{"compound": "CaMg₉FeCo", "space_group": "P6̄m2", "method": "MACE-MPA-0 (machine-learned potential)", "volume [Å³ per atom]": 21.5}
{"compound": "BiInSe₃", "space_group": "R3m", "system": "free-standing 2D crystal, 3 ML", "method": "GLLB-SC", "mean electron mass [electron masses]": 0.38}
{"compound": "Al₃Sc₄N₇", "space_group": "C2/m", "method": "DFT-PBEsol", "hole mass (harmonic mean over directions) [m_e]": 0.439}
{"compound": "Ga₃Al₂NP₄", "space_group": "R3m", "method": "DFT (r2SCAN)", "energy of formation [eV per atom]": -0.52}